First-principles data

dissociation of MoO₂(NH)Cl* into MoO₂Cl* and NH* on Mo/N-terminated β-Mo₂N(001) by harmonic transition-state theory on optB88-vdW//rev-vdW-DF2 (remark: the same calculation in rev-vdW-DF2 missed its lab check on barriers) → log10 of the backward rate constant in s⁻¹ (300 °C, per site at unit coverages) 4.4
interstitial H near the interface of pseudomorphic Si₀.₅Ge₀.₅ on Si(001), depth 1.4 Å in Si₀.₅Ge₀.₅ from interface 1, 1 Ge + 1 Si neighbours for q = +1, 1 Si for q = -1 by HISS (remark: one site in one model; shallow levels aren't counted; its depth differs with its charge) → stable charge with the Fermi level at the VBM of Si0.5Ge0.5 1 e, stable charge with the Fermi level at the CBM of Si0.5Ge0.5 -1 e
Pca2_1 HfO₂ (111) slab in vacuum (5 cation layers), biaxially strained by +3%, positive and negative faces capped with OH⁻ and H⁺ respectively, 1 of each per 48 Å² cell, polar axis [001] by PBEsol on r²SCAN+rVV10 geometries (remark: not checked against measurements) → surface energy (mean of both faces, relative to the equally strained crystal and free H2O at 0 K) 1.12 J/m², energy relative to the bulk monoclinic (P21/c) phase without strain and free H2O at 0 K 457.1 meV per cation, energy of the equally strained crystal that it was cut from relative to the bulk monoclinic (P21/c) phase without strain 123.0 meV per cation, energy change from the bare film (per pair of charges put on the faces, taking up H2O, negative if favorable) -1.910 eV
dissociation step *CHC(C)CH → *CHCC + *CH on the (111) facet of Mo by rev-vdW-DF2 (remark: not checked against measurements) → reaction energy (each species adsorbed separately) -0.22 eV
amorphous InGaZnO4 of low density (5.24 g/cm³), O atom (bonded to 1 In and 2 Ga; 3.26 Å from the defect) at an O vacancy (charge +2; the missing O was bonded to 1 Ga and 2 Zn; nearest metals Zn at 2.1 Å, Zn at 3.1 Å, Zn at 3.3 Å, Zn at 3.4 Å and In at 3.4 Å) by LAK on r²SCAN geometries (remark: such values missed their lab check; a learned potential made the glass; includes a lasting rearrangement of the glass) → quadrupole coupling C_Q of ¹⁷O 6.27 MHz
ZB gallium(III) arsenide, arsenic vacancies, +3 charge state, excluding phonon scattering by free carriers by HSE06 (partly with r²SCAN force constants) + T-matrix and Boltzmann transport (remark: the same calculation in r2SCAN missed its lab check on dopants that give free carriers; the defect's scattering is probably a little low; a lower structure may have been missed; this charge state may not be the stable one) → lattice thermal conductivity at 300 K (1e17 defects/cm³) 46.0 W/(m K), lattice thermal conductivity at 300 K (1e18 defects/cm³) 44.7 W/(m K), lattice thermal conductivity at 300 K (1e19 defects/cm³) 35.8 W/(m K), lattice thermal conductivity at 300 K (1e20 defects/cm³) 16.8 W/(m K), lattice thermal conductivity at 300 K (1e21 defects/cm³) 5.48 W/(m K)
O-Ru(CO)₃(tmm·H)* on amorphous Al₂O₃ (7.2 OH nm⁻²) formed by chemisorption of Ru(tmm)(CO)₃ at a surface O-H site, reaction Ru(CO)3(tmm·H)* + H2 → RuH(CO)3* + tmm·H2, surface cell area 1.11 nm² by rev-vdW-DF2//r²SCAN+rVV10 (remark: not checked against measurements; one patch of a glass that a learned potential made; the precursor's own reaction is doubtful; the slab has a lower form) → activation barrier (from the adsorbed state) 1.42 eV, transition-state energy (relative to the separated reactants) 1.30 eV, reaction energy (from the separated reactants to the adsorbed products) -0.42 eV, reaction energy (from the separated reactants to the separated products) 1.06 eV, reaction energy (from the separated reactants to the separated products, with the surface annealed) -0.53 eV, desorption energy of the gaseous product 1.48 eV
titanium at the Σ13 (431)[1̄11] symmetric tilt boundary of face-centered cubic Cu, one segregated atom for every 0.98 nm² of boundary by RPBE (remark: only its sign in r2SCAN was checked against measurements) → Rice-Wang change in the work of separation per solute atom (negative if embrittling) (solute left where the cleavage finds it) 0.77 eV
Au (Fm-3m), Cl on Au's site by DFT (r2SCAN) → relaxation volume (216-site supercell) 5.4 Å³, distance from the defect atom to the nearest Au atom 2.98 Å, Bader charge of the Cl defect atom -0.44 e
GaN (wurtzite), Er content 16.7% of cation sites, zero stress, one Ga₄₀Er₈N₄₈ special quasirandom structure (SQS) by r²SCAN+rVV10 (remark: not checked against measurements) → electromechanical coupling kt² 5.2 %
cyclo[CH(SiCl)CHCHCHCH] adsorbed on Mo/Si-terminated tetragonal MoSi2(110) by rev-vdW-DF2 → net Bader charge on the adsorbate -1.48 e, work function change on adsorption (one adsorbate per 1.25 nm²) -0.06 eV, highest harmonic wavenumber of the adsorbate 3076 cm-1
rutile TiO₂ with 1 Ti replaced by Zr in a supercell of 8 formula units, (110)-oriented film under 0% biaxial strain, space group C2/m, axes of the ideal rutile cell with a ≤ b, single domain, 0 K, constant strain by DFT-PBEsol (remark: the same calculation in r2SCAN+rVV10 missed its lab check; for one orientation of the dopants; undoped rutile TiO2 comes out much too soft) → permittivity between fields of ±1 MV/cm (normal to the film) 152, polarization induced by 1 MV/cm (normal to the film) 13.41 μC/cm², energy density stored at 1 MV/cm (normal to the film) 5.79 J/cm³
dissociative electron ionisation of an isolated CHI molecule into CH⁺, atomic iodine and 2 outgoing electrons by B2GP-PLYP-D3(BJ)//ωB97X-D3(BJ) (remark: this method's mean absolute error is over its lab check's limit; a ground state's spin is unsure) → thermochemical threshold energy at 0 K 13.39 eV
amorphous HfO₂ film on amorphous SiO₂, O atom (bonded to 1 Si at 1.62 Å and 2 Hf at 2.13 to 2.32 Å; 2.4 Å from the defect's centre; 1.0 Å into the amorphous HfO2 from the interface) at an O vacancy (charge 0; 2.7 Å into the amorphous HfO2 from the interface) in a stack by PBEsol ΔSCF on HSE06 geometries (remark: atoms' shifts narrowly missed their lab check; one small model of the interface) → core-level O 1s binding-energy shift (relative to the mean line inside the amorphous HfO2 without the defect) 0.77 eV, initial-state part of the O 1s shift (relative to the mean line inside the amorphous HfO2 without the defect) 0.28 eV, final-state (screening) part of the O 1s shift (relative to the mean line inside the amorphous HfO2 without the defect) 0.49 eV
amorphous indium gallium zinc oxide with an atomic ratio of In:Ga:Zn = 2:1:1, In atom (neighbours O at 2.13, 2.16, 2.22, 2.24, 2.25, 2.28 and 2.45 Å; nearest metal Ga at 3.00 Å; 3.58 Å from the defect) at an O vacancy holding one H (charge 0; as H on metal; the missing O was bonded to 3 In and 1 Ga; nearest metals In at 1.8 Å, In at 2.4 Å, Ga at 2.5 Å, In at 3.5 Å and In at 3.6 Å) by DFT (r2SCAN) (remark: a learned potential made the glass; this form is never the stable one in HSE06) → net s spin on the atom (in its PAW sphere) 0.003 electrons, net p spin on the atom (in its PAW sphere) 0.002 electrons, net d spin on the atom (in its PAW sphere) 0.002 electrons
amorphous indium gallium zinc oxide with an atomic ratio of In:Ga:Zn = 1:3:2, O atom (bonded to 2 Ga and 1 Zn at 1.81 to 2.02 Å) (the lower in coupling of 2 such), quenched sample no. 5, free of defects by HSE06 on r²SCAN geometries (remark: such values missed their lab check; a learned potential made the glass) → quadrupole coupling C_Q of ¹⁷O 4.97 MHz